DFT results

* trigonal Ni₂H in P-3m1, No. 164: PET-OMat-S (machine-learned potential) volume per atom 7.9 Å³/atom
* (10-10) hexagonal Sc₂Co₃Al surface in P6₃/mmc, No. 194, 8.7 Å thick: PBEsol largest atomic spin magnetic moment 0.939 Bohr magnetons
* hexagonal URuSb in P-62m, No. 189: PBEsol lattice constant a 7.271 Å, c-axis lattice parameter 3.933 Å
* tetragonal TiAl₃ (titanium trialuminide) in I4/mmm, No. 139, Al-site Fe (site 2 of 5), dopant: Fe, 4.17%: r2SCAN near-Fermi-level density of states (DOS, window half-width ≈ 0.4 eV) 0.384 states/eV per atom, DOS spin polarization near EF 8.74 %, M_tot per cell 1.739 Bohr magnetons, largest atomic spin magnetic moment 2.681 Bohr magnetons
* Ba3LaSn2O9 in P-3m1, In substituting for Sn, 1 in 4: r²SCAN+SOC energy of substitution 2.44 eV
* Y5Ru4Ni in P4/mmm, (110) surface, 9.5 Å film: PBEsol (remark: doubtful) near-Fermi-level density of states (DOS, window half-width ≈ 0.2 eV) 0.964 states/eV per atom
* trigonal Ti₁₀Ga₆C in P-31m, No. 162, Ti-site Ta (site 1 of 3), dopant: Ta, 10%: HSE06 near-Fermi-level density of states (DOS, window half-width ≈ 0.4 eV) 0.569 states/eV per atom
* rhombohedral Sc₂CF₂ in R-3m, No. 166: r²SCAN+D3(BJ) computed bandgap energy 1.25 eV
* (1 0 1) tetragonal Mg₅Pt₃ surface in I4/mcm, No. 140, 11.7 Å thick: r²SCAN+SOC (remark: doubtful) near-Fermi-level density of states (DOS, window half-width ≈ 0.2 eV) 0.401 states/eV per atom
* La2Ni4GaSi3 in P-4m2, neutral La-on-Ni antisite (site 3 of 3), 30-atom cell, from the pure elements: TM (remark: doubtful: it includes the strain energy of another functional's geometry) defect formation energy 2.47 eV
* langasite Ba₃Fe₃Si₂NbO₁₄, Si-site Ge, 1 in every 4 substituted: HISS (remark: not the ground state) computed largest energy gap near the Fermi level 4.521 eV, computed HOMO-LUMO gap 4.521 eV, M_tot per cell 30 Bohr magnetons, largest atomic spin magnetic moment 4.064 Bohr magnetons
* trigonal HfZr₃Sb₂P₂ in P3m1, No. 156: PBEsol lowest optical phonon frequency at Γ (imaginary shown as negative) 89.37 cm^-1